{"formula": "XeF2 adsorbed on Si(100)-(2×1), with one F on each dimer atom", "case": "coverage 0.85 per nm², intact", "xc": "ωB97M-V//r2SCAN+rVV10", "remark": "not checked against measurements; at best metastable, as a reacted form is lower in r2SCAN+rVV10", "E_ads (negative for stable adsorption) [eV]": -0.73}
{"formula": "the gas-phase dissociative ionization e⁻ + TeOF3 → TeOF2⁺ + F + 2 e⁻", "xc": "B2GP-PLYP-D3(BJ)//ωB97X-D3(BJ)", "remark": "not checked against measurements", "thermochemical reaction threshold ΔE(0 K) [eV]": 12.87}